Simulation summary

We ran PBEsol ΔSCF on r²SCAN+rVV10 geometries on a C atom (bonded to 2 H, O and C; C-O 1.47 Å, C-C 1.51 Å; one of 2 alike) of intact adsorbed Si(OEt)4 on Mo(110), with half a layer of O in threefold hollows (2×1) (coverage 0.89 per nm²) (remark: not checked against measurements; at best metastable, as a reacted form is lower) and found that its core-level C 1s binding-energy shift (relative to C bonded to 2 H, O and C in gaseous Si(OEt)4, after adding the adsorbate-free surface's work function) is -0.51 eV.
When the Sr–Zr complex (Sr$_\text{Hf}$–Zr$_\text{Hf}$) in baddeleyite-type HfO$_{2}$ (q = -1, S = 1/2, approximately C1 symmetry) is calculated with DD-PBE0 on HSE06 geometries, the net spin magnetization summed over all Hf sites is -0.03 electrons, the net spin magnetization summed over all O sites is 1.01 electrons, the net spin magnetization summed over all Sr sites is 0.02 electrons and the net spin magnetization summed over all Zr sites is 0.00 electrons.
When cleavage on the (10-10) plane of InP in P63mc (wurtzite structure, cut between atomic planes 2.41 Å apart, with In and P outermost on both sides) is calculated with HSE06 on r²SCAN geometries (remark: not checked against measurements), the Griffith work of fracture after relaxation in a 1×1 in-plane cell (both fracture surfaces together) is 1.199 J/m2.
We ran DD-r²SCAN on Si on Ga's site next to a vacancy of Ga in wurtzite GaN in P63mc (net spin 1 μB at charge +1 and 2 μB at charge 0) (remark: the spin is unsure; may be a broken-symmetry spin state; the carrier's state changes on the way, so the curve is extrapolated; the carrier changes its orbital on the way; from an extrapolated curve; such barriers missed their lab check, and real ones can be far lower) and found that its classical barrier to electron trapping by the defect in charge state +1, from configuration-coordinate curves is 1.56 eV.